DFT results

We ran DFT-r2SCAN on an O vacancy with added H and F near the a-SiO2/a-InGaZnO4 interface (model 2) (within non-crystalline InGaZnO4, 3.2 Å from interface no. 1) (remark: one site in one model; a nearby site is lower; a lower state of another sort isn't counted; a lower structure may be missing; not checked against measurements) and found that its binding energy (positive if bound) relative to a free H atom and a free F atom (charge +2 before and after) is 8.51 eV, its binding energy (positive if bound) relative to a free H atom and a free F atom (Fermi level at the VBM of amorphous InGaZnO4) is 8.51 eV and its binding energy (positive if bound) relative to a free H atom and a free F atom (Fermi level at mid-gap of amorphous InGaZnO4) is 8.51 eV.